DFT results

LiHSe (Cc) / DFT (r2SCAN) / computed largest Eg near the Fermi energy: 3.211 eV / computed ε(lowest unoccupied) − ε(highest occupied): 3.211 eV
VNi6In (P4/mmm), neutral Ni-on-V antisite, 32-atom cell, from the pure elements / DFT (r2SCAN) / ΔEf: 1.62 eV
LaY3Hf3 (Amm2) / PET-OMAD-S (machine-learned potential) / formation energy from the elements: 0.16 eV per atom
ZrRu2Si2 (I4/mmm), neutral Si-on-Zr antisite, 25-atom cell / DFT (r2SCAN) / near-Fermi-level density of states (DOS, window half-width ≈ 0.4 eV): 0.422 states/eV per atom
Y3NiIn5 (P-62m) / PET-OMat-S (machine-learned potential) (remark: without LO-TO splitting) / maximum zone-center phonon frequency (no LO-TO splitting): 166 cm⁻¹
FeAl3Si2 (Pbcn), Ga substituting for Al (10-fold site), 1 in 12 / HSEsol / near-Fermi-level density of states (DOS, window half-width ≈ 0.4 eV): 0.214 states/eV per atom
B2 RuAl (Pm-3m) / DFT (r2SCAN) (remark: doubtful) / reflectivity at 589 nm: 54.61 % / refractive index at 589 nm: 0.966 / extinction coefficient κ (λ = 589 nm): 2.156
In4Ga3AlP8 (Pm), neutral P vacancy (V(P)) (site 4 of 8), 32-atom cell, from the pure elements / r²SCAN+rVV10+SOC (remark: doubtful: it includes the strain energy of another functional's geometry) / ΔEf: 2.89 eV
Co2Pt6Ni (010) (Fmmm), 16.8 Å film / r²SCAN+rVV10 / net spin moment: 0.82 μB per atom
Sc4GeAsTe2 (P2/m), neutral Sc vacancy (V(Sc)) (next to 2 As, 1 Ge and 3 Te), 32-atom cell / hybrid DFT (HSE06) / near-Fermi-level density of states (DOS, window half-width ≈ 0.4 eV): 0.142 states/eV per atom
LaBiAl2O6 (R3), Pb incorporated on the Bi sublattice (Pb(Bi)), 1 in 4 / rev-vdW-DF2 / total spin moment ms of the cell: 0.965 μB / maximum atom-resolved spin moment: 0.184 μB
LiAgHgBr4 (I-4) / PBEsol0 / B0: 13 GPa
WMoSi2 (P4mm), Mn incorporated on the Mo sublattice (Mn(Mo)), 1 in 8 / r²SCAN+rVV10 / near-Fermi-level density of states (DOS, window half-width ≈ 0.4 eV): 0.328 states/eV per atom
Sc3IrGa3 (C2/m), Hg incorporated on the Ga sublattice (Hg(Ga)) (next to 1 Ga and 3 Ir), 1 in 18 / DFT (r2SCAN) / ΔE_sub: 1.30 eV
PtPd3P (C2/m), (100) surface, 10.9 Å film / hybrid DFT (HSE06) / work function: 4.75 eV
Zr4ZnGa (P4/mcc), (101) surface, 8.2 Å film / hybrid DFT (HSE06) / computed Eg: 0.00 eV
Sr2ScTaO6 (C2/m), Re substituting for Ta, 1 in 4 / mTASK / total spin moment ms of the cell: 2 μB / maximum atom-resolved spin moment: 1.738 μB
Cs2CuAuCl2Br4 (100) (I4/mmm), 3.7 Å film / HSEsol / EA: 4.77 eV
VPdS2 (11-20) (P-6m2), 7.7 Å film / DFT (PBEsol) / computed Eg: 0.00 eV
La3CuAl3Si2 (P31m), neutral Al vacancy, 27-atom cell / hybrid DFT (HSE06) / near-Fermi-level density of states (DOS, window half-width ≈ 0.4 eV): 0.359 states/eV per atom
CsCeS2 (R-3m) / hybrid DFT (HSE06) / computed ε(lowest unoccupied) − ε(highest occupied): 2.378 eV / maximum atom-resolved spin moment: 0.982 μB
LaRu (P63/mmc), (11-20) surface, 4.9 Å film / hybrid DFT (HSE06) / computed Eg: 0.00 eV
CdZn3Si2O8 (Imm2), Sn incorporated on the Si sublattice (Sn(Si)), 1 in 4 / PET-OMat-S (machine-learned potential) / ΔE_sub: 2.82 eV
LiFeO3 (R-3) / PBEsol+SOC / maximum atom-resolved spin moment: 2.117 μB / largest orbital moment magnitude on any atom: 0.002 μB
Fe7Co (I4/mmm), Pt incorporated on the Fe sublattice (Pt(Fe)) (site 1 of 3), 1 in 28 / DFT-LDA / near-Fermi-level density of states (DOS, window half-width ≈ 0.4 eV): 1.017 states/eV per atom / spin polarization around the Fermi energy: 3.88 % / total spin moment ms of the cell: 68.08 μB / maximum atom-resolved spin moment: 2.350 μB
VNCl4 (P-1), O incorporated on the N sublattice (O(N)), 1 in 6 / optB88-vdW / total spin moment ms of the cell: 1 μB / maximum atom-resolved spin moment: 1.011 μB
Ba2TlPCl2 (P-6m2) / DFT (PBEsol) / formation energy from the elements: -1.38 eV per atom
CuCdHgAlSe4 (I-4) / TM / mixing enthalpy with respect to I-4 CuHg2AlSe4 and I-4 CuCd2AlSe4: -0.041 meV/atom
La2Pd4Al3Si (P-4m2) / r²SCAN+SOC / near-Fermi-level density of states (DOS, window half-width ≈ 0.4 eV): 0.575 states/eV per atom
Co4InSe8 (F-43m), Bi incorporated on the In sublattice (Bi(In)), 1 in 4 / hybrid DFT (HSE06) / near-Fermi-level density of states (DOS, window half-width ≈ 0.4 eV): 0.271 states/eV per atom
ZrTiS4, Nb incorporated on the Zr sublattice (Nb(Zr)) in a sheet, 1 in 6 / DFT (PBEsol) (remark: doubtful) / work function: 5.57 eV
Mg2La3In (101) (P4/mmm), 14.8 Å film / r²SCAN+SOC / work function: 2.85 eV